{"compound": "monoclinic ZrO2", "system": "Cu at the Zr position, charge -1, atom: O with 3 Zr at 2.04 to 2.18 Å, 3.1 Å from the defect", "method": "r²SCAN ΔSCF", "remark": "such values missed their lab check; the ground state's spin is unsure", "ΔEB(O 1s) relative to the same site in the perfect lattice [eV]": -0.91, "O 1s BE shift referenced to the mean over O sites in the pristine host [eV]": -0.69, "initial-state component of the oxygen 1s XPS chemical shift, referenced to the same crystallographic site in the defect-free host [eV]": -0.84, "final-state contribution to the O 1s core-level shift relative to the same site in the perfect crystal [eV]": -0.07}
{"compound": "a-InGaZnO (In:Ga:Zn = 2:3:1)", "system": "O atom (neighbours Ga at 1.81 Å (which has 4 O), Ga at 1.85 Å (3 O), In at 2.24 Å (6 O); 3.26 Å from the defect) at an O vacancy (charge 0; the missing O was bonded to 1 In and 2 Ga; nearest metals Ga at 1.7 Å, Ga at 1.8 Å, In at 2.6 Å, In at 3.2 Å and Zn at 3.5 Å)", "method": "r²SCAN ΔSCF", "remark": "not checked against measurements; a learned potential made the glass", "O 1s XPS binding energy shift vs. the mean over O atoms in the defect-free film [eV]": -0.25}
{"compound": "a-Ga-Zn-O (cation ratio Ga:Zn = 2:1)", "system": "O atom (neighbours Ga at 1.84 Å (which has 4 O), Ga at 1.89 Å (3 O), Zn at 2.05 Å (4 O); 2.44 Å from the defect) at an O vacancy (charge 0; the missing O was bonded to 2 Ga and 1 Zn; nearest metals Ga at 1.4 Å, Ga at 1.7 Å, Zn at 2.1 Å, Ga at 3.5 Å and Ga at 3.8 Å)", "method": "LAK ΔSCF on r²SCAN geometries", "remark": "not checked against measurements; a learned potential made the glass", "O 1s XPS binding energy shift vs. the mean over O atoms in the defect-free film [eV]": -0.31}
{"compound": "InGaZnO4 in the amorphous phase", "system": "O atom (neighbours Ga at 1.83 Å (which has 4 O), In at 2.18 Å (6 O), In at 2.21 Å (6 O); 3.71 Å from the defect) at an O vacancy with one H 2.3 Å away (charge -1; as H on metal; the missing O was bonded to 1 In and 2 Ga; the metals nearest to the vacant site are Ga at 1.5 Å, Zn at 1.6 Å, Zn at 2.3 Å, Ga at 2.5 Å and Ga at 3.0 Å)", "method": "HSE06 ΔSCF on r²SCAN geometries", "remark": "not checked against measurements; a learned potential made the glass; metals trap two of the electrons, and in HSE06 such forms are almost never as stable as charge +1; without the cell's charged background, about 0.2 eV higher per unit of positive charge", "O 1s XPS binding energy shift vs. the mean over O atoms in the defect-free film [eV]": -0.09}
{"compound": "clean monoclinic HfO2(001) surface", "system": "O atom (bonded to C, and to 2 Hf of the surface) of intact adsorbed Mo(CO)6, coverage 0.95 per nm²", "method": "HSE06 ΔSCF on r²SCAN+rVV10 geometries", "remark": "not checked against measurements; the surface is metastable, as it has a lower form; a bond of the surface opens", "ΔEB(O 1s) vs. O bonded to C in gas-phase molybdenum hexacarbonyl [eV]": -2.48}
{"compound": "HfO2 on (001) silicon", "system": "O atom (bonded to 1 Si at 1.63 Å and 1 Hf at 2.08 Å with an angle of 131°; 2.0 Å from the defect's centre; 0.9 Å into the amorphous HfO2 from the interface) at a Si vacancy (charge 0; 0.4 Å into the Si from the interface) in a stack", "method": "HSE06 ΔSCF", "remark": "atoms' shifts narrowly missed their lab check; one small model of the interface", "O 1s chemical shift relative to the same atom in the absence of the defect [eV]": -1.58}
{"compound": "H/Si(100)-(2×1) (1 ML, one H per dimer atom)", "system": "O atom (in C5H7NiO2; bonded to C and Ni; one of 2 alike) of the adsorbed product of the step Si-H* + Ni(acac)2 → Si-Ni(acac)* + Hacac, coverage 0.85 per nm²", "method": "PBEsol ΔSCF on r²SCAN+rVV10 geometries", "remark": "not checked against measurements; the product may have lower forms", "core-level O 1s binding-energy shift (relative to O bonded to C and Ni in gaseous Ni(acac)2) [eV]": -1.34}
{"compound": "hexagonal La2O3", "system": "vanadium at the La position, charge +2, atom: O with 1 V at 1.74 Å and 3 La at 2.48 Å, 1.7 Å from the defect", "method": "PBEsol ΔSCF on r²SCAN geometries", "remark": "such values missed their lab check", "ΔEB(O 1s) relative to the same site in the perfect lattice [eV]": 2.01, "O 1s BE shift referenced to the mean over O sites in the pristine host [eV]": 2.14}